Calculated properties

When Y₃Mg₂CrS₈ (R3̄m, #166) is calculated with r²SCAN, the separation of the two highest valence bands in the VBM spin channel is 0.00 eV.
We ran r²SCAN+U on PbInNpCl₆ (P3̄1c, #163) and found that its EFG tensor eigenvalue V_zz for Pb is 3.85 ×10²¹ V/m², its quadrupole asymmetry parameter for lead is 0.00, its EFG tensor eigenvalue V_zz for In is 0.62 ×10²¹ V/m², its quadrupole asymmetry parameter for indium is 0.00, its magnitude of the In quadrupole coupling constant is 11.5 MHz and its highest NQR transition frequency for In is 1.92 MHz.
When Pd₃Ag₅Au₂ (P1̄, #2) is calculated with r²SCAN, the mean atoms-in-molecules (AIM) basin volume for Pd is 16.4 Å^3, the mean atoms-in-molecules (AIM) basin volume for Ag is 15.8 Å^3 and the mean atoms-in-molecules (AIM) basin volume for Au is 18.5 Å^3.
We ran r²SCAN+rVV10 on RbNaTl₂Cl₈ (I4̄, #82) and found that its volume per atom is 28.8 Å³/atom.
When Ta₂Ni₃Ge (P6₃/mmc, #194) is calculated with r²SCAN, the plasma frequency is 3.20 eV, the √⟨v_F²⟩ is 3.19 ×10⁵ m/s, the ρλ is 16.4 ×10⁻¹⁶ Ω m², the minimum plasma frequency is 2.80 eV, the largest intraband plasma frequency is 3.89 eV and the ρλ along the most favorable axis is 12.1 ×10⁻¹⁶ Ω m².
We ran r²SCAN on Mg₄PdPtGe₂ (P6̄m2, #187) and found that its theoretical band gap with SOC is 0.00 eV.
When V3Ir4Al8 (Pm-3m) is calculated with r²SCAN, the volume per atom is 14.5 Å³/atom.
We ran r²SCAN on Na2Tl2MnO6 (C2/m) and found that its average net Bader charge per Na atom is 0.88 e, its average net Bader charge per Tl atom is 1.53 e, its average net Bader charge per Mn atom is 1.98 e and its average net Bader charge per O atom is -1.13 e.